Relaxed structures from a DFT study of these cases:
- MoO2Cl2 adsorbed on a full inhibitor layer of octylphosphonic acid (bound by OctPO3H2 + NH2* → PC8H18O3* + NH3; 4.3 per nm²) on amorphous Si3N4 with 4.3 NH2 and 4.3 NH per nm²
- the reaction N-H* + MoO2Cl2 → N-MoO2Cl* + HCl at a full inhibitor layer of octylphosphonic acid (bound by OctPO3H2 + NH2* → PC8H18O3* + NH3; 4.3 per nm²) on amorphous Si3N4 with 4.3 NH2 and 4.3 NH per nm²
- MoO2Cl2 adsorbed on a full inhibitor layer of octylphosphonic acid (bound by OctPO3H2 + NH2* → PC8H18O3* + NH3; 4.3 per nm²), less one molecule per cell, on amorphous Si3N4 with 4.3 NH2 and 4.3 NH per nm²
- the reaction [C8H17O3P]H* + MoO2Cl2 → [C8H17O3P]MoO2Cl* + HCl at a full inhibitor layer of octylphosphonic acid (bound by OctPO3H2 + NH2* → PC8H18O3* + NH3; 4.3 per nm²), less one molecule per cell, on amorphous Si3N4 with 4.3 NH2 and 4.3 NH per nm²
- the reaction N-H* + MoO2Cl2 → N-MoO2Cl* + HCl at a full inhibitor layer of octylphosphonic acid (bound by OctPO3H2 + NH2* → PC8H18O3* + NH3; 4.3 per nm²), less one molecule per cell, on amorphous Si3N4 with 4.3 NH2 and 4.3 NH per nm²

They can include metastable forms and reference structures, such as a clean host or a free molecule. Learned potentials proposed many of the starting structures, and made any amorphous part.

A slab (C40ClH107MoN41O17P5Si31), relaxed in r2SCAN+rVV10 with the first 39 atoms held:
243
Lattice="10.7284 0 0 0.5929 10.8538 0 0 0 35" pbc="T T F"
H 2.188 4.547 6
H 5.754 2.33 6.18
H 10.494 4.261 6.169
H 3.997 7.335 6.398
H 6.981 8.052 6.418
H 3.483 2.948 6.589
H 6.258 10.457 6.727
H 5.228 4.859 6.786
Si 1.007 4.577 6.898
H 1.956 8.568 7.009
H 10.335 1.802 7.178
N 3.734 6.919 7.282
Si 5.192 1.868 7.478
N 3.711 2.662 7.536
N 8.811 6.255 7.483
H 2.967 10.382 7.474
N 5.474 0.144 7.553
H 8.732 0.884 7.606
H 11.187 8.916 7.608
N 0.959 6.191 7.706
Si 7.428 7.49 7.714
N 8.138 0.096 7.828
Si 4.791 5.75 7.882
Si 2.231 7.385 7.867
N 10.335 8.554 8.019
N 1.193 3.546 8.275
Si 10.277 6.88 8.401
N 3.258 10.443 8.433
Si 10.619 2.415 8.501
N 6.178 6.616 8.522
Si 6.697 0.455 8.707
N 6.376 2.136 8.839
Si 2.889 3.427 8.774
Si 9.291 9.658 8.783
Si 8.696 4.95 8.914
N 7.897 8.588 8.904
N 9.094 3.269 8.985
N 3.942 4.813 9.137
N 2.371 7.853 9.543
Si 2.093 0.809 9.528
N 0.433 1.16 9.489
Si 3.344 9.27 9.645
N 9.818 5.964 9.796
Si 7.506 3.051 9.851
N 7.265 4.763 9.883
N 3.06 2.178 9.988
Si 6.634 9.004 10.038
Si 6.413 6.228 10.217
N 4.925 8.959 10.163
N 9.879 10.267 10.326
N 7.282 10.548 10.343
N 2.514 10.419 10.731
Si 3.954 5.096 10.827
Si 0.014 0.082 10.948
N 4.971 6.356 11.167
Si 1.993 7.083 11.152
N 6.896 7.683 11.16
N 2.344 5.366 11.303
N 7.864 2.551 11.504
Si 10.052 5.777 11.47
Si 8.617 10.177 11.494
Si 3.782 2.356 11.56
N 4.708 3.771 11.568
Si 4.817 8.037 11.668
N 0.426 7.057 11.835
N 10.59 4.153 11.884
N 4.93 1.213 12.141
N 10.703 1.401 12.149
N 3.084 8.095 12.07
Si 9.578 2.726 12.252
Si 2.444 9.657 12.324
Si 1.517 4.28 12.375
N 8.669 5.995 12.442
N 8.948 8.726 12.417
N 0.783 9.715 12.351
Si 6.674 1.643 12.53
H 5.049 4.033 12.492
N 2.375 2.75 12.595
Si 7.854 7.465 12.589
N 7.684 0.327 12.786
Si 10.596 8.395 12.815
N 5.335 9.234 12.879
H 8.406 5.289 13.133
Si 4.262 0 13.178
N 2.531 0.092 13.22
Si 1.396 1.436 13.169
H 8.329 10.785 13.729
H 5.34 8.818 13.814
O 9.365 2.834 13.87
O 1.582 4.889 13.947
O 7.022 7.319 14.016
O 6.356 2.143 14.103
H 3.24 3.105 14.099
O 3.815 6.051 14.051
H 10.818 6.919 14.523
N 10.841 7.935 14.459
O 7.731 4.435 14.556
O 4.664 0.425 14.732
O 1.035 1.736 14.76
P 2.939 5.083 14.771
H 4.341 7.193 14.83
O 3.557 3.635 14.878
P 8.731 3.429 15.186
H 7.008 4.92 15.169
P 6.075 1.07 15.261
O 4.95 7.864 15.333
P 6.345 7.154 15.447
O 1.36 10.211 15.432
O 7.629 10.811 15.351
H 10.084 5.346 15.671
H 3.35 0.494 15.792
O 6.161 5.714 15.818
P 1.175 0.705 15.96
H 10.919 3.84 15.999
O 8.201 2.369 16.063
C 9.965 4.356 16.114
Mo 10.952 8.631 16.324
H 7.453 9.047 16.333
O 2.655 0.759 16.443
C 2.593 5.578 16.443
H 2.811 6.648 16.483
H 8.299 7.52 16.556
C 7.32 8.005 16.632
H 4.597 2.303 16.661
H 1.529 5.475 16.654
C 5.558 1.811 16.804
O 9.782 9.757 16.761
H 9.94 1.519 16.86
O 10.391 7.169 16.983
H 6.3 2.564 17.06
H 4.456 4.691 17.118
C 0.227 1.439 17.264
H 0.636 2.452 17.308
C 3.445 4.849 17.499
C 9.531 4.451 17.593
H 3.017 3.857 17.688
H 8.739 5.205 17.677
H 6.847 10.813 17.688
H 4.521 0.212 17.836
Cl 2.039 8.697 17.835
C 5.489 0.714 17.889
H 9.072 3.501 17.875
C 6.814 7.859 18.074
H 5.922 8.479 18.221
H 6.515 6.822 18.265
H 0.336 5.744 18.41
H 0.708 4.033 18.533
C 10.623 4.768 18.609
H 3.991 6.623 18.563
C 0.184 0.87 18.683
H 11.092 10.716 18.674
H 7.679 2.006 18.756
C 3.523 5.657 18.787
H 8.255 9.272 18.817
H 2.253 0.315 18.879
H 8.782 7.61 18.882
H 2.517 5.892 19.146
C 7.914 8.258 19.052
H 10.184 1.486 19.226
C 5.729 1.266 19.294
C 1.504 0.879 19.438
H 5.194 2.214 19.426
H 1.885 1.907 19.519
H 5.328 4.752 19.542
H 7.687 0.454 19.557
C 7.217 1.445 19.577
C 4.309 4.969 19.893
H 5.303 0.57 20.023
C 10.087 4.75 20.034
H 3.853 3.996 20.124
H 9.254 5.461 20.118
H 9.665 3.764 20.253
C 7.512 8.179 20.516
H 7.141 7.17 20.744
H 6.675 8.864 20.712
H 1.428 10.162 20.736
C 1.363 0.267 20.826
H 3.896 10.223 20.849
C 7.538 2.121 20.904
H 7.266 3.183 20.856
H 1.275 4.407 20.946
H 0.806 6.097 20.884
H 4.766 6.804 20.916
H 8.624 2.094 21.058
C 0.42 5.086 21.071
C 4.372 5.809 21.162
H 9.511 7.838 21.232
H 9.034 9.523 21.236
C 2.707 0.027 21.495
H 0.733 0.907 21.458
H 3.352 5.974 21.533
C 8.67 8.51 21.451
H 3.263 0.973 21.556
H 6.254 5.087 21.923
H 6.977 0.402 22.086
C 6.87 1.495 22.122
H 5.792 1.694 22.099
C 5.218 5.198 22.271
H 4.863 4.181 22.49
C 10.645 4.995 22.505
H 9.805 5.689 22.643
H 10.239 3.991 22.686
H 5.043 9.169 22.774
H 2.584 9.357 22.836
C 8.309 8.399 22.925
C 3.206 10.26 22.881
H 7.957 7.38 23.133
H 7.46 9.059 23.146
H 5.53 7.048 23.307
C 7.454 2.021 23.427
H 7.423 3.116 23.415
H 1.833 4.602 23.392
H 1.401 6.299 23.35
C 4.576 9.903 23.442
H 5.219 10.789 23.408
H 8.515 1.749 23.475
C 0.996 5.297 23.537
C 5.201 6.031 23.546
H 2.101 0.097 23.563
H 10.31 8.073 23.634
H 9.808 9.751 23.663
H 4.167 6.123 23.898
C 9.462 8.73 23.862
H 7.119 5.398 24.34
H 6.754 0.408 24.695
C 6.733 1.501 24.662
H 5.684 1.807 24.662
C 6.074 5.464 24.656
H 5.754 4.458 24.936
H 3.887 8.477 24.923
C 4.533 9.356 24.86
C 0.488 5.204 24.968
H 10.399 5.909 25.137
H 10.837 4.202 25.183
H 5.527 9.061 25.208
C 9.08 8.589 25.33
H 8.717 7.58 25.543
H 7.188 1.871 25.583
H 6.038 6.089 25.551
H 8.28 9.284 25.595
H 4.145 10.103 25.556
H 1.274 5.428 25.692
H 9.926 8.787 25.991

A slab (C40H108N41O15P5Si31), relaxed in r2SCAN+rVV10 with the first 39 atoms held:
240
Lattice="10.7284 0 0 0.5929 10.8538 0 0 0 32.5" pbc="T T F"
H 2.188 4.547 6
H 5.754 2.33 6.18
H 10.494 4.261 6.169
H 3.997 7.335 6.398
H 6.981 8.052 6.418
H 3.483 2.948 6.589
H 6.258 10.457 6.727
H 5.228 4.859 6.786
Si 1.007 4.577 6.898
H 1.956 8.568 7.009
H 10.335 1.802 7.179
N 3.734 6.919 7.282
Si 5.192 1.868 7.478
N 3.711 2.662 7.536
N 8.811 6.255 7.483
H 2.967 10.382 7.474
N 5.474 0.144 7.553
H 8.732 0.884 7.606
H 11.187 8.916 7.608
N 0.959 6.191 7.706
Si 7.428 7.49 7.714
N 8.138 0.096 7.828
Si 4.791 5.75 7.882
Si 2.231 7.385 7.867
N 10.335 8.554 8.019
N 1.193 3.546 8.275
Si 10.277 6.88 8.401
N 3.258 10.443 8.433
Si 10.619 2.415 8.501
N 6.178 6.616 8.522
Si 6.697 0.455 8.707
N 6.376 2.136 8.839
Si 2.889 3.427 8.774
Si 9.291 9.658 8.783
Si 8.696 4.95 8.914
N 7.897 8.588 8.904
N 9.094 3.269 8.985
N 3.942 4.813 9.137
N 2.371 7.853 9.543
Si 2.16 0.777 9.599
N 0.47 1.145 9.567
Si 3.427 9.252 9.612
N 9.818 5.959 9.784
Si 7.492 3.052 9.858
N 7.267 4.763 9.882
N 3.058 2.211 9.994
Si 6.63 8.972 10.019
N 4.966 8.79 10.064
Si 6.403 6.22 10.222
N 9.716 10.437 10.317
N 7.167 10.551 10.335
Si 3.946 5.08 10.83
N 2.995 10.45 10.788
Si 10.533 0.239 10.974
Si 1.998 7.085 11.124
N 4.979 6.32 11.2
N 6.895 7.674 11.163
N 2.326 5.36 11.273
N 7.809 2.571 11.533
Si 10.052 5.787 11.454
Si 8.477 10.243 11.491
Si 3.706 2.376 11.599
N 4.667 3.766 11.619
Si 4.81 8.013 11.644
N 0.421 7.073 11.774
N 10.553 4.16 11.875
N 0.837 9.732 12.017
N 3.077 8.065 12.087
N 4.839 1.227 12.178
Si 2.503 9.695 12.223
N 10.563 1.417 12.274
Si 9.498 2.797 12.316
Si 1.491 4.284 12.345
N 8.94 8.791 12.331
N 8.685 6.027 12.424
Si 6.557 1.699 12.545
N 2.279 2.749 12.596
H 4.91 4.071 12.565
Si 7.888 7.497 12.552
Si 10.602 8.465 12.645
N 7.5 0.331 12.82
N 5.277 9.254 12.854
H 8.372 5.331 13.098
Si 4.186 0.011 13.21
Si 1.336 1.448 13.236
N 2.422 0.065 13.338
H 7.669 0 13.767
H 5.261 8.806 13.774
O 9.278 2.956 13.933
O 1.509 5.05 13.852
O 7.056 7.346 13.976
O 6.256 2.257 14.092
O 4.005 5.615 14.208
N 10.8 8.109 14.293
O 7.543 4.504 14.457
H 0.707 7.352 14.484
O 4.665 0.411 14.759
O 1.02 1.835 14.83
P 2.719 5.232 14.851
H 4.523 7.096 14.933
H 10.925 8.871 14.958
H 6.971 5.046 15.13
P 8.641 3.668 15.188
P 5.947 1.255 15.296
H 2.177 3.158 15.26
H 9.897 5.726 15.346
O 5.044 7.859 15.333
P 6.526 7.307 15.46
O 7.038 0.316 15.599
O 2.765 3.851 15.623
H 2.506 7.428 15.715
H 3.088 0.314 15.83
O 0.825 10.426 15.783
H 10.804 4.33 15.93
C 9.822 4.811 15.943
H 7.62 9.361 15.896
P 0.959 0.811 16.091
O 6.464 5.943 16.06
C 2.3 6.427 16.109
O 8.191 2.729 16.226
H 8.541 7.923 16.317
H 4.362 2.651 16.375
H 1.241 6.387 16.354
C 7.549 8.39 16.392
O 2.476 0.644 16.514
C 5.333 2.242 16.644
H 6.038 3.071 16.715
H 9.986 2.043 17.031
H 4.185 5.896 17.054
C 0.272 1.82 17.381
H 0.834 2.76 17.419
C 9.386 5.087 17.394
H 8.386 5.532 17.395
C 3.161 6.149 17.351
H 10.432 6.955 17.746
H 3.685 8.176 17.839
H 9.278 4.126 17.903
H 2.769 5.261 17.856
C 7.137 8.572 17.851
H 6.189 9.123 17.891
H 4.373 0.861 17.996
C 5.272 1.481 17.975
H 6.132 0.81 18.051
H 8.43 10.273 18.101
H 0.607 5.516 18.205
C 10.333 5.962 18.204
C 3.21 7.315 18.325
H 6.957 7.601 18.328
H 7.213 3.219 18.595
H 2.195 7.63 18.594
H 9.133 8.757 18.629
C 8.202 9.339 18.628
H 10.56 0.158 18.699
C 0.212 1.183 18.772
H 4.668 3.316 18.961
H 2.256 0.541 19.084
C 5.293 2.437 19.173
H 10.189 1.741 19.343
H 4.982 6.568 19.268
C 1.526 1.215 19.543
H 1.957 2.223 19.473
C 6.718 2.868 19.506
C 9.874 6.113 19.65
C 3.988 6.924 19.572
H 8.873 6.564 19.673
H 7.269 1.97 19.817
H 4.846 1.942 20.041
H 3.499 6.062 20.046
H 6.866 10.239 20.05
H 9.763 5.115 20.091
H 10.967 7.925 20.06
H 4.656 8.89 20.137
C 7.779 9.628 20.06
H 6.474 4.888 20.231
H 8.538 0.415 20.369
H 1.087 6.459 20.508
C 10.825 6.933 20.51
C 6.853 3.924 20.597
C 4.152 8.031 20.6
H 7.505 8.688 20.559
H 7.92 4.079 20.793
H 3.166 8.391 20.923
H 9.753 9.732 20.922
C 8.843 10.343 20.881
C 1.337 0.858 21.011
H 1.572 10.676 21.092
H 0.54 1.484 21.432
H 3.39 0.38 21.457
H 5.925 7.187 21.462
H 2.965 2.06 21.731
C 2.596 1.032 21.846
H 5.083 3.75 21.83
C 4.954 7.565 21.808
C 6.165 3.59 21.919
C 10.35 7.098 21.948
H 9.369 7.591 21.951
H 6.293 2.524 22.149
H 6.825 0.343 22.241
H 4.448 6.708 22.273
H 0.771 8.871 22.337
C 8.38 10.67 22.292
H 10.191 6.109 22.397
H 5.671 9.503 22.361
H 8.941 1.606 22.547
H 6.747 5.474 22.773
H 1.561 7.388 22.831
C 0.59 7.898 22.811
C 5.179 8.653 22.846
H 8.18 9.738 22.837
H 9.745 0.157 23.118
C 8.774 0.663 23.083
C 6.711 4.422 23.075
H 4.208 9.021 23.195
C 2.384 0.74 23.325
H 7.751 4.126 23.259
H 2.658 10.55 23.448
H 4.482 0.481 23.72
H 1.556 1.352 23.703
H 6.985 7.817 23.712
C 6.008 8.19 24.035
H 3.866 2.069 24.117
C 3.627 1.001 24.166
H 4.876 4.633 24.207
C 10.814 8.111 24.231
H 9.856 8.636 24.228
C 5.904 4.292 24.358
C 8.289 0.953 24.496
H 7.323 1.466 24.477
H 5.509 7.378 24.569
H 5.858 3.253 24.693
H 10.665 7.156 24.742
H 6.182 9.003 24.744
H 0.786 8.702 24.825
H 8.99 1.583 25.047
H 8.157 0.027 25.062
H 6.336 4.884 25.167
C 3.468 0.57 25.617
H 3.872 10.349 25.684
H 2.626 1.082 26.089
H 4.362 0.788 26.203

A slab (C40Cl2H108MoN41O17P5Si31), relaxed in r2SCAN+rVV10 with the first 39 atoms held:
245
Lattice="10.7284 0 0 0.5929 10.8538 0 0 0 35" pbc="T T F"
H 2.188 4.547 6
H 5.754 2.33 6.18
H 10.494 4.261 6.169
H 3.997 7.335 6.398
H 6.981 8.052 6.418
H 3.483 2.948 6.589
H 6.258 10.457 6.727
H 5.228 4.859 6.786
Si 1.007 4.577 6.898
H 1.956 8.568 7.009
H 10.335 1.802 7.178
N 3.734 6.919 7.282
Si 5.192 1.868 7.478
N 3.711 2.662 7.536
N 8.811 6.255 7.483
H 2.967 10.382 7.474
N 5.474 0.144 7.553
H 8.732 0.884 7.606
H 11.187 8.916 7.608
N 0.959 6.191 7.706
Si 7.428 7.49 7.714
N 8.138 0.096 7.828
Si 4.791 5.75 7.882
Si 2.231 7.385 7.867
N 10.335 8.554 8.019
N 1.193 3.546 8.275
Si 10.277 6.88 8.401
N 3.258 10.443 8.433
Si 10.619 2.415 8.501
N 6.178 6.616 8.522
Si 6.697 0.455 8.707
N 6.376 2.136 8.839
Si 2.889 3.427 8.774
Si 9.291 9.658 8.783
Si 8.696 4.95 8.914
N 7.897 8.588 8.904
N 9.094 3.269 8.985
N 3.942 4.813 9.137
N 2.371 7.853 9.543
Si 2.261 0.797 9.62
N 0.541 1.147 9.565
Si 3.483 9.259 9.629
N 9.805 5.952 9.785
Si 7.486 3.039 9.852
N 7.273 4.748 9.885
N 3.071 2.271 10.008
N 4.976 8.643 10.013
Si 6.631 8.925 10.029
Si 6.418 6.203 10.212
N 7.109 10.533 10.335
N 9.651 10.533 10.301
Si 3.946 5.059 10.84
N 3.391 10.548 10.813
Si 10.509 0.305 10.899
Si 1.997 7.017 11.076
N 7.016 7.602 11.088
N 5.003 6.285 11.213
N 2.309 5.301 11.275
N 7.756 2.523 11.503
Si 10.033 5.738 11.451
Si 8.426 10.327 11.493
Si 3.656 2.447 11.638
Si 4.723 7.933 11.632
N 0.944 9.714 11.637
N 4.652 3.788 11.695
N 0.409 7.037 11.703
N 10.528 4.121 11.854
N 4.755 1.243 12.135
N 3.03 7.962 12.122
Si 4.387 10.7 12.249
N 10.457 1.379 12.28
Si 9.417 2.787 12.297
Si 10.636 8.537 12.3
N 8.994 8.852 12.3
Si 1.452 4.237 12.388
Si 6.434 1.716 12.549
N 8.75 6.065 12.509
Si 7.938 7.531 12.495
N 2.201 2.673 12.61
N 5.245 9.27 12.602
H 4.793 4.143 12.653
Si 2.197 9.353 12.752
N 7.34 0.316 12.86
H 8.39 5.418 13.213
Si 1.254 1.366 13.257
N 2.919 10.81 13.303
H 5.417 9.195 13.615
H 7.716 0.09 13.774
N 0.898 8.618 13.844
O 9.089 3.128 13.862
O 1.492 4.938 13.91
O 7.115 7.612 13.884
O 6.262 2.53 13.975
O 4.034 5.106 14.168
H 1.106 7.743 14.319
H 11.189 9.323 14.507
O 7.429 4.864 14.691
O 0.766 1.575 14.825
P 2.772 4.837 14.892
O 4.48 1.478 15.027
P 8.352 3.765 15.105
O 10.399 10.573 15.149
H 3.342 2.743 15.191
P 6.673 7.983 15.342
O 5.792 9.188 15.31
H 6.367 5.88 15.408
P 6.03 1.939 15.461
O 2.692 3.408 15.54
H 6.561 10.599 15.557
O 6.616 0.499 15.702
H 9.958 5.358 15.658
P 0.148 0.501 15.841
H 4.079 0.977 15.783
O 7.724 2.573 15.846
O 5.96 6.691 15.836
H 2.433 6.936 15.995
H 8.59 9.187 16.038
C 9.609 4.456 16.175
H 10.47 3.789 16.257
C 2.38 5.883 16.291
O 1.903 10.429 16.281
H 8.776 7.453 16.353
C 8.072 8.289 16.392
H 1.351 5.663 16.589
H 9.47 1.982 17.042
H 4.459 2.834 17.046
C 5.544 2.802 17.001
H 5.924 3.826 16.999
O 3.612 0.449 17.217
H 4.318 6.062 17.182
O 3.823 8.583 17.228
C 10.31 1.342 17.306
H 8.079 5.374 17.402
C 9.004 4.801 17.545
C 3.358 5.624 17.45
H 3.51 4.549 17.554
H 0.891 3.018 17.763
C 7.51 8.501 17.812
H 6.535 9 17.755
Mo 3.184 10.034 17.767
H 9.878 0.508 17.871
H 8.703 3.874 18.044
H 10.177 6.558 18.012
H 5.778 0.961 18.086
H 1.568 1.495 18.202
C 0.618 2.045 18.183
C 6.06 2.006 18.215
H 7.153 2.03 18.24
H 8.559 10.315 18.2
H 7.319 7.528 18.276
H 10.903 5.049 18.521
C 9.947 5.579 18.455
H 2.298 7.079 18.662
H 9.417 8.88 18.73
C 8.425 9.339 18.682
C 2.9 6.178 18.796
Cl 1.184 9.473 18.953
H 2.245 5.45 19.286
H 4.677 7.286 19.261
H 4.557 3.062 19.381
C 0.12 2.188 19.617
C 5.487 2.504 19.552
H 9.893 2.727 19.618
C 4.072 6.493 19.719
H 4.727 5.615 19.798
H 8.416 6.263 19.819
H 6.693 4.281 19.867
C 9.4 5.778 19.866
Cl 4.068 10.226 19.917
H 10.637 1.188 20.009
H 6.863 9.964 20.018
H 5.197 1.632 20.146
C 7.872 9.536 20.083
H 1.286 3.91 20.176
H 9.229 4.799 20.329
H 10.475 7.591 20.288
H 8.269 0.553 20.445
C 6.446 3.344 20.385
H 2.071 2.375 20.506
H 7.391 2.796 20.493
C 1.104 2.892 20.539
H 7.754 8.56 20.572
H 0.6 6.142 20.746
C 10.334 6.604 20.742
C 8.75 10.433 20.942
H 2.868 7.721 21.001
H 9.76 10.009 21.002
C 3.624 6.932 21.106
H 5.254 8.279 21.481
H 3.125 6.093 21.608
H 5.001 4.28 21.687
C 5.893 3.646 21.773
C 0.611 2.957 21.979
H 10.324 3.376 21.995
C 4.754 7.444 21.987
H 5.515 6.663 22.11
H 5.551 2.706 22.227
H 7.271 5.234 22.25
C 9.865 6.778 22.179
H 8.861 7.225 22.192
H 6.614 0.258 22.276
C 8.199 10.644 22.343
H 0.523 1.938 22.376
H 1.552 4.814 22.503
H 10.929 8.617 22.499
H 8.726 1.585 22.697
C 6.903 4.303 22.701
H 9.763 5.795 22.658
H 7.781 3.651 22.797
H 8.042 9.669 22.822
H 2.531 3.401 22.852
C 1.504 3.788 22.889
H 1.083 7.191 22.989
C 10.814 7.646 22.997
C 8.512 0.645 23.218
H 3.477 8.649 23.219
H 9.478 0.139 23.335
C 4.27 7.905 23.356
H 5.798 9.39 23.744
H 3.805 7.059 23.878
H 5.517 5.308 24.001
C 6.348 4.599 24.088
C 5.383 8.493 24.212
C 1.027 3.827 24.335
H 6.202 7.779 24.336
H 10.722 4.192 24.361
C 10.351 7.852 24.431
H 6.962 1.47 24.486
H 5.92 3.681 24.508
H 9.368 8.331 24.462
C 7.913 0.939 24.585
H 7.858 6.059 24.625
H 0.999 2.806 24.733
H 1.903 5.738 24.86
C 7.406 5.151 25.032
H 10.268 6.898 24.958
H 11.045 8.483 24.992
H 7.715 0.014 25.134
H 8.577 1.555 25.195
H 2.941 4.356 25.209
H 8.21 4.425 25.182
C 1.905 4.705 25.217
H 5.03 8.769 25.207
H 6.99 5.397 26.011
H 1.562 4.711 26.253

A slab (C32Cl2H92MoN42O14P4Si31), relaxed in r2SCAN+rVV10 with the first 39 atoms held:
218
Lattice="10.7284 0 0 0.5929 10.8538 0 0 0 35" pbc="T T F"
H 2.188 4.547 6
H 5.754 2.33 6.18
H 10.494 4.261 6.169
H 3.997 7.335 6.398
H 6.981 8.052 6.418
H 3.483 2.948 6.589
H 6.258 10.457 6.727
H 5.228 4.859 6.786
Si 1.007 4.577 6.898
H 1.956 8.568 7.009
H 10.335 1.802 7.178
N 3.734 6.919 7.282
Si 5.192 1.868 7.478
N 3.711 2.662 7.536
N 8.811 6.255 7.483
H 2.967 10.382 7.474
N 5.474 0.144 7.553
H 8.732 0.884 7.606
H 11.187 8.916 7.608
N 0.959 6.191 7.706
Si 7.428 7.49 7.714
N 8.138 0.096 7.828
Si 4.791 5.75 7.882
Si 2.231 7.385 7.867
N 10.335 8.554 8.019
N 1.193 3.546 8.275
Si 10.277 6.88 8.401
N 3.258 10.443 8.433
Si 10.619 2.415 8.501
N 6.178 6.616 8.522
Si 6.697 0.455 8.707
N 6.376 2.136 8.839
Si 2.889 3.427 8.774
Si 9.291 9.658 8.783
Si 8.696 4.95 8.914
N 7.897 8.588 8.904
N 9.094 3.269 8.985
N 3.942 4.813 9.137
N 2.371 7.853 9.543
Si 2.257 0.791 9.619
N 0.537 1.145 9.56
Si 3.485 9.255 9.627
Si 7.485 3.038 9.85
N 9.801 5.964 9.795
N 7.274 4.748 9.887
N 3.085 2.253 9.988
N 4.978 8.65 10.035
Si 6.637 8.916 10.035
Si 6.417 6.201 10.215
N 7.097 10.529 10.333
N 9.631 10.534 10.31
Si 3.943 5.071 10.834
N 3.381 10.535 10.822
Si 10.492 0.317 10.89
Si 1.983 7.038 11.083
N 7.018 7.595 11.102
N 4.999 6.29 11.212
N 2.304 5.328 11.257
N 7.748 2.499 11.487
Si 10.028 5.755 11.467
Si 8.407 10.329 11.503
Si 3.671 2.456 11.609
Si 4.722 7.931 11.646
N 0.924 9.717 11.603
N 4.673 3.789 11.652
N 0.399 7.065 11.738
N 10.533 4.135 11.86
N 3.023 7.98 12.127
N 4.744 1.244 12.153
N 10.466 1.391 12.269
Si 9.397 2.806 12.331
Si 10.604 8.572 12.321
N 8.949 8.847 12.338
Si 4.38 10.708 12.259
Si 1.459 4.26 12.362
Si 6.433 1.734 12.529
N 2.22 2.71 12.541
N 8.739 6.048 12.544
Si 7.895 7.501 12.547
H 4.801 4.134 12.617
N 5.235 9.272 12.642
Si 2.185 9.39 12.708
N 7.369 0.361 12.863
Si 1.277 1.423 13.185
H 8.549 5.307 13.221
N 2.902 10.841 13.293
H 5.438 9.137 13.63
H 7.942 10.799 13.786
O 6.21 2.554 13.943
N 8.959 3.322 13.895
O 1.495 4.967 13.877
O 6.992 7.559 13.903
N 0.881 8.726 13.851
O 4.049 5.16 14.021
H 1.075 7.856 14.339
H 8.17 2.925 14.381
H 9.727 3.516 14.524
H 0.632 9.455 14.579
O 0.864 1.83 14.724
P 2.803 5.087 14.816
H 2.708 7.386 15.14
H 9.373 7.527 15.151
H 8.996 9.254 15.205
O 4.118 1.88 15.268
P 5.639 1.914 15.328
O 6.294 0.574 15.532
P 7.102 7.799 15.494
H 3.321 3.105 15.566
C 8.819 8.296 15.706
O 6.13 9.01 15.722
H 6.455 9.98 15.674
O 2.728 3.904 15.827
C 2.483 6.544 15.802
O 11.184 10.584 15.768
H 2.984 0.947 15.931
P 0.759 0.893 16.01
H 5.814 4.121 16.132
H 1.422 6.581 16.079
O 6.736 6.599 16.256
O 2.216 0.454 16.355
C 6.173 3.152 16.502
H 7.266 3.201 16.476
H 4.422 6.555 16.748
H 10.503 2.892 16.784
H 3.271 8.821 16.884
C 3.374 6.683 17.038
C 9.34 8.358 17.141
H 10.431 8.429 17.084
C 0.17 2.009 17.298
H 8.744 10.424 17.27
H 9.099 7.424 17.659
C 3.182 8.058 17.666
H 10.054 1.527 17.797
H 2.174 2.651 17.757
H 3.134 5.891 17.755
H 4.61 2.602 17.879
C 5.667 2.89 17.923
C 8.832 9.559 17.937
H 7.748 4.768 18.135
H 2.157 8.146 18.057
C 1.252 2.429 18.296
H 5.191 8.353 18.345
H 7.824 9.361 18.322
H 6.201 2.036 18.356
H 0.647 4.484 18.419
H 5.232 4.94 18.372
H 3.852 10.493 18.495
H 10.752 10.177 18.646
C 5.8 4.117 18.82
C 4.18 8.396 18.765
H 1.481 1.588 18.959
C 0.88 3.661 19.109
C 7.222 4.596 19.08
C 9.779 9.907 19.078
H 6.909 6.714 19.239
H 8.37 1.03 19.328
C 3.912 9.785 19.329
H 2.943 4.141 19.422
H 7.771 3.817 19.625
H 4.141 7.645 19.565
H 10.697 3.485 19.694
H 9.963 9.019 19.694
H 5.33 3.898 19.787
H 9.322 6.393 19.825
H 2.918 9.797 19.801
H 5.929 10.328 19.841
C 7.216 5.888 19.892
C 8.688 0.189 19.961
H 3.852 1.496 19.987
C 2.026 4.08 20.021
H 1.651 6.198 19.99
C 4.944 10.293 20.325
H 10.622 1.011 20.416
H 8.379 10.722 20.498
C 8.535 6.222 20.572
C 1.819 5.408 20.735
H 6.445 5.809 20.668
C 3.99 0.826 20.844
H 2.21 3.291 20.762
H 8.126 8.31 20.892
C 9.726 0.686 20.959
H 3.922 5.754 20.995
H 8.845 2.632 21.166
H 8.864 5.357 21.164
H 5.039 9.594 21.166
H 3.016 0.774 21.345
H 5.981 1.57 21.282
H 0.907 5.368 21.345
C 8.419 7.436 21.486
H 2.751 7.911 21.488
C 3.011 5.781 21.608
H 10.538 7.91 21.591
H 10.641 10.709 21.6
C 5.021 1.428 21.786
C 9.218 1.835 21.819
H 4.693 2.405 22.149
H 0.417 2.754 22.193
H 7.596 7.266 22.19
C 2.896 7.15 22.265
C 9.694 7.731 22.262
H 8.351 1.494 22.397
H 3.149 5.016 22.383
O 6.889 4.058 22.5
H 5.03 7.448 22.493
H 5.191 0.783 22.654
C 10.276 2.401 22.755
H 9.964 6.885 22.9
H 1.999 7.18 22.892
H 9.585 8.609 22.903
C 4.121 7.497 23.1
H 9.897 3.247 23.334
H 10.624 1.645 23.464
H 4.057 8.502 23.521
H 4.237 6.793 23.929
Mo 6.558 4.116 24.142
O 4.89 4.181 24.305
Cl 7.478 5.974 25.014
Cl 7.329 2.255 25.144
